First-principles data

Q: What does HSE06 give for a carbon-site vacancy (V_C) in 4H-SiC (4H polytype, charge +1, spin 1/2, on the quasi-cubic site of C, about Cs symmetry, nucleus: C with 4 Si at 1.85 to 1.90 Å, 1.85 Å from the atom with the most spin, mean of 2 alike)?
A: The ¹³C hyperfine A-tensor eigenvalue closest to zero is 19.1 MHz, the principal ¹³C hyperfine coupling constant of intermediate magnitude is 19.2 MHz, the largest-magnitude principal component of the carbon-13 HFC tensor is 28.8 MHz and the core spin-polarisation contribution to the ¹³C Fermi contact term is -2.76 MHz.